First-principles data

Ni2Sb2Se5 (P2/m) by r2SCAN+rVV10 => volume 22 Å3/atom